Calculated properties

formula & space group & theory & remark & electronic DOS in a window of about ±0.2 eV centered on the Fermi energy [states/eV per atom] & avg. Fermi velocity v_F [10⁵ m/s] \\
\hline
AgGaSn & I4mm, tetragonal & PBE & doubtful & 0.393 & 11.69 \\